Task: estimate the LAK on r²SCAN geometries result for an O atom (bonded to 3 In and 1 Zn; 3.34 Å from the defect) at interstitial H (charge -1; as a hydroxyl; nearest metals Ga at 2.4 Å, Ga at 2.4 Å, In at 2.6 Å, In at 2.7 Å and In at 2.9 Å) in melt-quenched amorphous InGaZnO4 (quench rate 3 K/ps) (remark: such values missed their lab check; a learned potential made the glass; metals trap two of the electrons, and in HSE06 such forms are almost never as stable as charge +1).
Answer: ¹⁷O quadrupole coupling C_Q (eQV_zz/h) 2.85 MHz